Calculations on dissolved Y in RhAl (Pm-3m) (rich limits set by the pure elements or spontaneous vacancies, ignoring other compounds) with r2SCAN meta-GGA (remark: this method missed its lab check; this route is in doubt) yield a Rh-rich equilibrium activation enthalpy of diffusion via V_Al, with its most stable site as the zero of energy of 1.92 eV and a Q (V_Al mechanism, equilibrium, Al-rich, from the most stable site) of 3.70 eV.